Relaxed structures from a DFT study of a Ge vacancy near the interface of Al2O3 on Ge(001)

They can include metastable forms and reference structures, such as a clean host or a free molecule. Learned potentials proposed many of the starting structures, and made any amorphous part.

A periodic cell (Al52Ge95H4O90, charge -3, net moment 1 μB), relaxed in r2SCAN:
241
Lattice="11.3521 0 0 0 11.3521 0 0.9681 0.4424 29.8057" pbc="T T T"
O 8.52 8.744 0.064
Ge 2.049 1.957 0.527
Ge 4.393 4.235 0.493
Ge 5.026 10.578 0.461
Ge 7.468 1.428 0.71
Ge 10.596 4.896 0.783
Ge 1.081 6.555 0.844
Ge 7.458 7.45 0.853
Ge 9.87 9.71 0.898
Ge 3.343 0.323 1.915
Ge 5.97 2.943 1.943
Ge 0.296 3.039 1.951
Ge 3.078 5.735 1.992
Ge 5.847 8.813 2.021
Ge 8.847 5.872 2.142
Ge 0.242 8.49 2.107
Ge 8.764 0.072 2.218
Ge 1.749 10.137 3.281
Ge 10.28 1.56 3.419
Ge 7.335 4.42 3.401
Ge 4.468 7.264 3.363
Ge 4.627 1.603 3.53
Ge 1.76 4.303 3.511
Ge 7.342 10.012 3.602
Ge 10.191 7.249 3.665
Ge 0.351 0.163 4.837
Ge 8.798 2.986 4.82
Ge 5.934 5.864 4.818
Ge 3.097 8.682 4.815
Ge 0.337 5.783 4.922
Ge 5.942 0.12 4.964
Ge 3.142 2.921 4.966
Ge 8.81 8.683 5.042
Ge 7.401 1.571 6.298
Ge 4.558 4.425 6.284
Ge 10.22 4.382 6.28
Ge 7.355 7.217 6.331
Ge 1.649 7.33 6.325
Ge 4.426 10.116 6.344
Ge 1.782 1.447 6.393
Ge 10.34 10.075 6.357
Ge 8.86 0.164 7.696
Ge 0.287 2.944 7.676
Ge 5.939 2.964 7.716
Ge 8.842 5.831 7.719
Ge 3.124 5.866 7.663
Ge 5.911 8.674 7.681
Ge 0.634 8.983 7.95
Ge 2.776 11.113 7.995
Ge 4.439 1.436 9.011
Ge 10.323 7.343 9.028
Ge 1.704 4.41 9.09
Ge 7.407 4.387 9.079
Ge 4.468 7.315 9.12
Ge 7.382 10.085 9.093
Ge 10.296 1.519 9.151
Ge 2.864 8.86 10.269
Ge 0.542 11.317 10.288
Ge 5.969 5.853 10.442
Ge 5.954 0.168 10.512
Ge 3.091 2.908 10.484
Ge 8.816 2.961 10.524
Ge 11.648 5.864 10.517
Ge 8.831 8.665 10.501
Ge 4.553 4.394 11.78
Ge 4.435 10.034 11.787
Ge 10.302 10.182 11.795
Ge 1.627 1.482 11.931
Ge 10.256 4.367 11.916
Ge 7.355 7.239 11.909
Ge 1.753 7.338 11.895
Ge 7.423 1.556 11.974
Ge 3.167 5.79 13.208
Ge 5.849 8.681 13.248
Ge 5.934 3.052 13.28
Ge 8.816 5.791 13.293
Ge 11.621 8.776 13.297
Ge 3.139 11.45 13.336
Ge 11.549 2.87 13.425
Ge 8.958 11.507 13.362
Ge 1.802 4.32 14.606
Ge 10.19 7.323 14.644
Ge 7.346 10.095 14.558
Ge 4.646 1.497 14.692
Ge 4.478 7.205 14.713
Ge 7.457 4.322 14.756
Ge 1.652 10.158 14.872
Ge 10.142 1.599 15.099
Ge 11.764 5.899 15.79
Ge 6.459 0.512 15.936
Ge 6.256 6.056 15.965
Ge 8.553 8.584 15.997
Ge 3.104 2.797 16.075
Ge 2.79 8.373 16.119
Ge 8.007 2.447 16.314
Ge 0.581 0.413 16.542
O 7.446 7.253 16.68
O 1.488 7.075 16.818
H 11.048 5.212 16.975
O 1.775 1.899 17.089
H 5.974 11.494 17.326
O 6.369 3.141 17.383
O 9.094 9.488 17.375
O 3.57 9.114 17.476
O 3.571 3.55 17.641
O 5.768 5.848 17.712
O 8.716 2.32 18.047
O 11.714 10.989 18.085
O 6.477 9.164 18.211
Al 5.248 4.216 18.368
Al 1.854 3.127 18.544
Al 6.605 7.343 18.505
Al 0.982 6.755 18.553
Al 4.779 9.172 18.678
O 1.675 5.085 18.811
Al 7.048 2.412 18.942
O 11.421 3.046 18.978
Al 8.336 9.366 18.97
O 5.768 1.293 19.249
O 1.26 8.302 19.22
O 10.744 6.202 19.323
O 8.131 7.569 19.388
Al 11.695 9.768 19.368
Al 9.868 2.213 19.509
O 5.059 7.673 19.569
O 6.634 3.949 19.746
O 4.371 4.76 19.819
O 10.057 9.159 19.833
O 4.456 10.387 19.928
Al 11.208 4.572 20.009
O 7.707 10.648 20.048
O 2.493 3.001 20.217
Al 6.024 11.289 20.21
O 8.112 1.872 20.323
Al 2.709 4.915 20.315
Al 9.778 7.429 20.31
O 10.268 0.692 20.555
O 9.766 3.737 20.661
O 1.359 10.688 20.697
Al 5.623 4.419 21.122
O 2.961 6.557 21.085
Al 3.096 10.466 21.084
O 1.057 4.954 21.279
Al 4.525 7.487 21.252
Al 8.552 11.666 21.335
Al 11.623 0.434 21.649
Al 8.386 3.124 21.564
O 5.649 6.117 21.699
O 11.165 7.373 21.717
O 8.774 6.965 21.809
Al 2.725 2.388 21.865
Al 1.393 6.603 21.912
O 3.446 0.646 22.015
O 3.51 8.981 22.005
O 6.261 11.51 21.993
O 4.573 3.291 22.062
O 6.249 8.506 22.11
O 0.97 1.889 22.325
O 7.266 4.215 22.341
Al 7.072 6.969 22.275
O 8.796 1.68 22.558
O 8.506 10.338 22.674
Al 10.034 7.097 23.047
Al 4.904 0.591 23.059
Al 6.763 9.866 23.105
O 11.273 10.89 23.159
O 2.579 3.246 23.495
O 1.713 6.694 23.579
Al 4.301 3.452 23.811
Al 3.848 9.059 23.764
O 7.396 6.437 23.949
O 5.106 10.367 23.861
Al 9.761 10.246 23.975
Al 0.902 2.684 24.054
Al 7.111 4.581 24.097
O 10.379 5.777 24.221
O 9.998 8.449 24.172
O 4.827 1.817 24.313
Al 8.858 1.832 24.271
O 10.292 2.885 24.421
O 4.431 7.585 24.383
O 5.304 4.768 24.524
O 7.368 2.757 24.57
O 2.58 10.012 24.641
Al 1.043 10.916 24.574
Al 12.126 5.919 24.721
O 7.138 9.112 24.833
O 9.02 11.567 24.989
O 1.319 1.234 25.067
O 0.869 4.233 25.178
Al 9.933 4.391 25.384
Al 4.895 6.334 25.446
Al 7.643 7.46 25.375
O 11.203 10.064 25.583
O 8.155 4.707 25.667
Al 10.709 8.254 25.943
Al 5.173 1.456 26.059
O 12.008 6.977 26.133
O 6.578 11.718 26.175
Al 7.303 3.234 26.33
Al 6.422 9.961 26.278
O 9.043 7.633 26.414
Al 3.235 10.139 26.376
O 3.718 0.573 26.461
O 6.341 6.868 26.465
O 2.754 3.099 26.67
O 3.755 5.872 26.716
Al 8.392 11.669 26.736
Al 2.127 1.439 26.807
O 5.659 2.965 26.81
O 8.508 2.139 26.91
O 4.87 9.581 26.922
Al 0.899 3.834 26.96
O 10.44 4.051 27.039
O 2.74 8.498 26.962
O 1.685 10.964 27.228
Al 2.125 6.831 27.284
O 7.921 9.95 27.32
O 11.922 2.166 27.494
Al 11.261 10.563 27.459
Al 3.441 4.355 27.638
O 9.981 11.735 27.573
O 10.715 8.895 27.654
Al 10.128 2.269 27.782
O 1.751 5.092 27.857
Al 8.985 8.658 27.978
Al 6.402 6.808 28.284
Al 3.865 8.592 28.439
O 6.227 5.173 28.861
O 7.999 7.445 28.904
H 5.562 10.519 28.913
O 2.601 1.359 28.964
O 2.545 7.313 28.981
O 5.248 7.784 29.04
Al 2.125 11.037 29.012
H 10.996 5.082 29.206
O 11.761 10.786 29.307
O 9.591 2.593 29.431
O 3.943 3.776 29.353
O 3.298 9.918 29.426
O 7.318 0.754 29.663

A periodic cell (Al52Ge95H4O90, charge -2), relaxed in r2SCAN:
241
Lattice="11.3521 0 0 0 11.3521 0 0.9681 0.4424 29.8057" pbc="T T T"
O 8.529 8.74 0.077
Ge 2.068 1.952 0.535
Ge 4.405 4.232 0.494
Ge 5.038 10.568 0.451
Ge 7.486 1.422 0.702
Ge 10.607 4.88 0.773
Ge 1.091 6.544 0.835
Ge 7.468 7.441 0.847
Ge 9.885 9.702 0.89
Ge 3.366 0.32 1.914
Ge 5.987 2.939 1.936
Ge 0.313 3.03 1.949
Ge 3.092 5.741 1.984
Ge 5.854 8.803 2.014
Ge 8.857 5.859 2.131
Ge 0.251 8.475 2.1
Ge 8.788 0.067 2.206
Ge 1.769 10.123 3.254
Ge 10.295 1.554 3.418
Ge 7.349 4.411 3.398
Ge 4.48 7.26 3.368
Ge 4.649 1.603 3.526
Ge 1.774 4.304 3.497
Ge 7.362 10.008 3.578
Ge 10.198 7.235 3.656
Ge 0.374 0.137 4.818
Ge 8.813 2.979 4.821
Ge 5.948 5.855 4.82
Ge 3.096 8.687 4.809
Ge 5.992 0.134 4.939
Ge 0.33 5.752 4.905
Ge 3.18 2.951 4.954
Ge 8.797 8.655 5.031
Ge 1.747 1.513 6.33
Ge 7.43 1.565 6.308
Ge 4.575 4.443 6.308
Ge 10.23 4.364 6.293
Ge 1.707 7.24 6.285
Ge 7.35 7.205 6.347
Ge 4.539 10.063 6.287
Ge 10.291 10.109 6.317
Ge 8.842 0.145 7.74
Ge 0.309 2.965 7.719
Ge 5.981 2.985 7.717
Ge 8.828 5.802 7.724
Ge 3.183 5.893 7.741
Ge 5.899 8.619 7.751
Ge 0.363 8.685 7.765
Ge 3.123 11.416 7.767
Ge 4.581 1.512 9.136
Ge 10.271 1.545 9.141
Ge 1.716 4.441 9.118
Ge 7.401 4.397 9.118
Ge 10.259 7.226 9.145
Ge 7.347 10.083 9.124
Ge 4.332 7.464 9.272
Ge 1.948 9.868 9.287
Ge 3.104 2.94 10.513
Ge 5.917 5.893 10.45
Ge 8.788 8.655 10.531
Ge 0.395 11.429 10.515
Ge 8.813 2.964 10.577
Ge 0.409 5.919 10.625
Ge 5.88 11.385 10.645
Ge 4.107 9.715 11.536
Ge 2.019 7.594 11.709
Ge 4.558 4.419 11.826
Ge 10.293 4.381 11.917
Ge 7.316 7.232 11.944
Ge 10.252 10.106 11.895
Ge 1.711 1.502 12.012
Ge 7.4 1.519 11.975
Ge 3.118 5.836 13.18
Ge 5.761 8.713 13.205
Ge 5.937 3.033 13.296
Ge 8.826 5.786 13.306
Ge 11.688 8.726 13.295
Ge 3.191 11.34 13.318
Ge 8.929 11.506 13.406
Ge 11.555 2.877 13.454
Ge 7.297 10.076 14.547
Ge 1.81 4.339 14.61
Ge 10.196 7.33 14.641
Ge 4.625 1.469 14.679
Ge 7.457 4.323 14.747
Ge 4.468 7.194 14.701
Ge 1.635 10.161 14.87
Ge 10.137 1.604 15.11
Ge 11.749 5.891 15.803
Ge 6.433 0.492 15.943
Ge 6.251 6.061 15.965
Ge 8.539 8.583 15.992
Ge 3.105 2.798 16.074
Ge 2.784 8.366 16.12
Ge 7.941 2.456 16.351
Ge 0.586 0.416 16.559
O 7.45 7.243 16.677
O 1.478 7.067 16.817
H 11.038 5.204 16.988
O 1.773 1.902 17.088
H 5.932 11.486 17.33
O 6.383 3.128 17.383
O 9.081 9.495 17.362
O 3.565 9.102 17.476
O 3.583 3.54 17.643
O 5.771 5.84 17.71
O 8.709 2.303 18.055
O 11.715 10.994 18.096
O 6.474 9.154 18.207
Al 5.246 4.213 18.374
Al 1.854 3.126 18.549
Al 6.604 7.336 18.512
Al 0.983 6.75 18.558
Al 4.777 9.162 18.677
O 1.676 5.078 18.812
Al 7.05 2.403 18.967
O 11.421 3.04 18.979
Al 8.336 9.362 18.966
O 1.264 8.299 19.22
O 5.767 1.287 19.253
O 10.745 6.197 19.326
O 8.133 7.565 19.387
Al 11.698 9.763 19.373
Al 9.871 2.206 19.514
O 5.061 7.665 19.57
O 6.624 3.948 19.734
O 4.369 4.758 19.823
O 10.057 9.154 19.825
O 4.455 10.379 19.926
Al 11.21 4.567 20.012
O 7.708 10.644 20.046
O 2.493 2.996 20.22
Al 6.023 11.279 20.212
O 8.11 1.872 20.342
Al 2.708 4.911 20.32
Al 9.779 7.425 20.311
O 10.267 0.685 20.555
O 9.773 3.729 20.669
O 1.36 10.681 20.701
Al 5.624 4.413 21.122
O 2.962 6.554 21.087
Al 3.097 10.459 21.084
O 1.058 4.952 21.283
Al 4.527 7.478 21.252
Al 8.552 11.656 21.337
Al 11.623 0.428 21.649
Al 8.407 3.112 21.588
O 5.652 6.109 21.703
O 11.167 7.374 21.718
O 8.777 6.96 21.812
Al 2.729 2.379 21.864
Al 1.395 6.603 21.914
O 3.449 0.638 22.018
O 3.514 8.974 22.006
O 6.263 11.499 21.996
O 4.579 3.281 22.062
O 6.249 8.498 22.114
O 0.971 1.881 22.326
O 7.273 4.203 22.343
Al 7.075 6.962 22.277
O 8.814 1.664 22.569
O 8.506 10.329 22.675
Al 10.039 7.092 23.049
Al 4.907 0.584 23.062
Al 6.763 9.86 23.105
O 11.273 10.881 23.16
O 2.584 3.238 23.495
O 1.715 6.696 23.581
Al 4.306 3.445 23.809
Al 3.853 9.05 23.762
O 5.11 10.362 23.871
Al 0.905 2.679 24.05
O 7.398 6.428 23.953
Al 9.76 10.238 23.971
Al 7.118 4.572 24.099
O 10.384 5.772 24.227
O 10.003 8.442 24.178
O 4.833 1.812 24.316
Al 8.867 1.822 24.28
O 10.299 2.879 24.43
O 4.436 7.582 24.394
O 5.31 4.758 24.528
O 7.376 2.746 24.577
O 2.587 10.003 24.642
Al 1.048 10.903 24.566
Al 12.133 5.913 24.721
O 7.144 9.107 24.837
O 9.029 11.556 24.997
O 1.324 1.223 25.061
O 0.879 4.227 25.18
Al 9.939 4.387 25.39
Al 4.906 6.326 25.445
Al 7.65 7.454 25.374
O 11.219 10.054 25.589
O 8.161 4.699 25.673
Al 10.72 8.245 25.944
Al 5.179 1.454 26.059
O 12.02 6.967 26.139
O 6.583 11.715 26.183
Al 7.309 3.227 26.334
Al 6.426 9.957 26.277
O 9.05 7.625 26.416
Al 3.245 10.131 26.371
O 3.726 0.566 26.462
O 6.349 6.864 26.471
O 2.767 3.086 26.668
O 3.771 5.864 26.723
Al 8.399 11.662 26.741
Al 2.129 1.429 26.779
O 5.664 2.962 26.82
O 8.514 2.132 26.922
O 4.879 9.58 26.943
Al 0.912 3.827 26.96
O 10.452 4.043 27.046
O 2.752 8.493 26.968
O 1.697 10.959 27.233
Al 2.141 6.822 27.281
O 7.923 9.944 27.327
O 11.936 2.156 27.493
Al 11.271 10.555 27.452
Al 3.46 4.341 27.631
O 9.99 11.727 27.58
O 10.721 8.888 27.66
Al 10.142 2.262 27.777
O 1.77 5.079 27.865
Al 8.99 8.651 27.966
Al 6.407 6.807 28.284
Al 3.882 8.595 28.438
O 6.243 5.171 28.872
O 8.008 7.442 28.908
H 5.568 10.515 28.904
O 2.611 1.354 28.99
O 2.556 7.308 28.982
Al 2.139 11.032 29.009
O 5.258 7.779 29.056
H 11.003 5.053 29.2
O 11.774 10.777 29.31
O 9.614 2.587 29.436
O 3.958 3.77 29.366
O 3.307 9.911 29.443
O 7.334 0.742 29.671

A periodic cell (Al52Ge95H4O90, charge -1, net moment 1 μB), relaxed in r2SCAN:
241
Lattice="11.3521 0 0 0 11.3521 0 0.9681 0.4424 29.8057" pbc="T T T"
O 8.537 8.749 0.088
Ge 2.077 1.96 0.548
Ge 4.41 4.237 0.498
Ge 5.046 10.575 0.467
Ge 7.496 1.429 0.707
Ge 10.616 4.883 0.782
Ge 1.097 6.549 0.836
Ge 7.478 7.449 0.85
Ge 9.893 9.709 0.892
Ge 3.375 0.332 1.929
Ge 5.994 2.947 1.943
Ge 0.329 3.042 1.967
Ge 3.101 5.752 1.987
Ge 5.869 8.809 2.027
Ge 8.869 5.869 2.14
Ge 0.262 8.484 2.102
Ge 8.799 0.075 2.212
Ge 1.781 10.13 3.257
Ge 10.306 1.559 3.424
Ge 7.358 4.42 3.401
Ge 4.489 7.269 3.372
Ge 4.659 1.617 3.539
Ge 1.788 4.323 3.511
Ge 7.379 10.017 3.59
Ge 10.214 7.247 3.663
Ge 0.389 0.141 4.822
Ge 8.824 2.988 4.819
Ge 5.956 5.867 4.824
Ge 3.106 8.696 4.814
Ge 6.001 0.14 4.949
Ge 0.347 5.77 4.922
Ge 3.193 2.972 4.971
Ge 8.818 8.665 5.046
Ge 1.756 1.524 6.332
Ge 7.442 1.574 6.302
Ge 10.241 4.373 6.289
Ge 4.588 4.47 6.329
Ge 7.362 7.211 6.349
Ge 1.731 7.26 6.308
Ge 4.546 10.064 6.296
Ge 10.321 10.117 6.337
Ge 8.857 0.159 7.733
Ge 0.316 2.974 7.715
Ge 6 2.998 7.711
Ge 8.839 5.804 7.72
Ge 3.19 5.917 7.782
Ge 5.922 8.635 7.758
Ge 0.387 8.685 7.804
Ge 3.147 11.438 7.77
Ge 4.601 1.533 9.129
Ge 10.263 1.57 9.135
Ge 1.722 4.437 9.122
Ge 7.429 4.388 9.116
Ge 7.373 10.095 9.115
Ge 10.26 7.224 9.15
Ge 4.443 7.426 9.323
Ge 1.912 9.977 9.325
Ge 3.114 2.942 10.511
Ge 5.972 5.846 10.475
Ge 8.791 8.655 10.529
Ge 0.353 11.482 10.53
Ge 8.812 2.958 10.584
Ge 0.383 5.885 10.62
Ge 5.9 11.396 10.622
Ge 4.121 9.71 11.426
Ge 1.971 7.532 11.689
Ge 4.568 4.404 11.831
Ge 10.284 4.364 11.932
Ge 7.34 7.218 11.946
Ge 10.245 10.106 11.889
Ge 1.708 1.519 12.006
Ge 7.399 1.515 11.979
Ge 3.12 5.828 13.171
Ge 5.739 8.686 13.168
Ge 5.93 3.016 13.302
Ge 8.831 5.78 13.322
Ge 11.683 8.721 13.276
Ge 3.165 11.318 13.28
Ge 8.921 11.49 13.405
Ge 11.558 2.87 13.469
Ge 7.268 10.068 14.519
Ge 1.808 4.343 14.608
Ge 10.202 7.33 14.637
Ge 4.614 1.439 14.662
Ge 7.45 4.315 14.745
Ge 4.452 7.197 14.69
Ge 1.63 10.144 14.846
Ge 10.121 1.6 15.101
Ge 11.749 5.893 15.806
Ge 6.415 0.467 15.941
Ge 6.243 6.059 15.958
Ge 8.519 8.577 15.978
Ge 3.097 2.785 16.067
Ge 2.77 8.361 16.122
Ge 7.896 2.454 16.369
Ge 0.578 0.421 16.555
O 7.449 7.232 16.66
O 1.477 7.066 16.818
H 11.032 5.2 16.982
O 1.759 1.9 17.074
O 9.05 9.511 17.335
H 5.91 11.469 17.328
O 6.371 3.118 17.375
O 3.56 9.106 17.464
O 3.58 3.524 17.631
O 5.761 5.837 17.697
O 8.694 2.295 18.051
O 11.728 10.97 18.074
O 6.461 9.142 18.193
Al 5.236 4.211 18.374
Al 6.59 7.332 18.519
Al 1.844 3.127 18.55
Al 0.985 6.744 18.567
Al 4.766 9.157 18.675
O 1.678 5.072 18.803
Al 7.04 2.393 18.976
O 11.41 3.038 18.971
Al 8.331 9.358 18.955
O 5.764 1.268 19.233
O 1.272 8.295 19.218
O 10.743 6.192 19.32
O 8.129 7.561 19.372
Al 11.701 9.756 19.373
Al 9.862 2.203 19.518
O 5.05 7.659 19.566
O 6.606 3.943 19.72
O 4.359 4.758 19.816
O 10.055 9.146 19.799
O 4.447 10.372 19.923
Al 11.199 4.563 20.014
O 7.702 10.637 20.038
O 2.486 2.992 20.215
Al 6.016 11.269 20.209
O 8.101 1.871 20.345
Al 2.701 4.908 20.322
Al 9.774 7.421 20.307
O 10.258 0.679 20.546
O 9.764 3.723 20.668
O 1.353 10.68 20.695
Al 5.617 4.411 21.121
O 2.956 6.551 21.085
Al 3.091 10.456 21.085
O 1.051 4.952 21.276
Al 4.521 7.477 21.255
Al 8.54 11.648 21.339
Al 11.614 0.426 21.647
Al 8.407 3.105 21.598
O 5.649 6.107 21.695
O 11.16 7.374 21.711
O 8.771 6.961 21.807
Al 2.721 2.374 21.863
Al 1.389 6.604 21.912
O 3.445 0.636 22.015
O 3.508 8.971 22.006
O 6.262 11.501 21.989
O 4.57 3.281 22.056
O 6.242 8.496 22.111
O 0.963 1.88 22.32
O 7.265 4.198 22.338
Al 7.069 6.961 22.278
O 8.816 1.655 22.57
O 8.499 10.322 22.673
Al 10.034 7.091 23.047
Al 4.905 0.584 23.059
Al 6.758 9.853 23.109
O 11.268 10.876 23.155
O 2.577 3.236 23.491
O 1.709 6.698 23.578
Al 4.299 3.445 23.806
Al 3.85 9.048 23.762
O 5.107 10.361 23.867
Al 0.898 2.68 24.046
O 7.396 6.426 23.951
Al 9.755 10.234 23.97
Al 7.114 4.569 24.097
O 10.382 5.772 24.225
O 9.999 8.44 24.178
O 4.831 1.814 24.312
Al 8.867 1.818 24.281
O 10.296 2.88 24.427
O 4.435 7.582 24.396
O 5.306 4.757 24.524
O 7.377 2.744 24.577
O 2.585 10.002 24.643
Al 1.045 10.899 24.56
Al 12.131 5.914 24.721
O 7.139 9.104 24.84
O 9.028 11.553 24.998
O 1.319 1.221 25.052
O 0.877 4.227 25.181
Al 9.938 4.388 25.39
Al 4.905 6.325 25.446
Al 7.649 7.452 25.375
O 11.22 10.051 25.59
O 8.16 4.699 25.672
Al 10.722 8.244 25.945
Al 5.178 1.456 26.056
O 12.021 6.966 26.141
O 6.582 11.715 26.183
Al 7.309 3.227 26.334
Al 6.424 9.958 26.28
O 9.049 7.625 26.418
Al 3.244 10.132 26.372
O 3.724 0.568 26.459
O 6.349 6.865 26.475
O 2.767 3.085 26.666
O 3.773 5.864 26.727
Al 8.399 11.662 26.74
Al 2.125 1.429 26.76
O 5.662 2.965 26.821
O 8.512 2.132 26.926
Al 0.912 3.828 26.961
O 10.451 4.042 27.047
O 2.753 8.495 26.974
O 4.879 9.585 26.956
O 1.698 10.964 27.236
Al 2.144 6.821 27.282
O 7.921 9.946 27.332
Al 11.272 10.556 27.45
O 11.939 2.154 27.489
Al 3.463 4.338 27.629
O 9.99 11.727 27.581
O 10.72 8.889 27.663
Al 10.144 2.261 27.775
O 1.773 5.077 27.87
Al 8.99 8.653 27.961
Al 6.409 6.812 28.288
Al 3.886 8.603 28.441
O 6.254 5.177 28.884
O 8.012 7.45 28.917
H 5.57 10.516 28.924
O 2.609 1.361 29.015
O 2.559 7.309 28.987
Al 2.141 11.039 29.01
O 5.259 7.782 29.066
H 11.006 5.042 29.215
O 11.777 10.782 29.312
O 9.623 2.588 29.441
O 3.964 3.773 29.376
O 3.306 9.915 29.453
O 7.339 0.748 29.688
